Q: What does RPBE give for a single Mo adatom on Mo(110) with a 3:1 Mo:Cu mixed surface layer (remark: not checked against measurements; the added element's arrangement is assumed)?
A: The hopping diffusion barrier in the easiest direction is 0.999 eV and the barrier for exchange with a surface atom is 1.012 eV.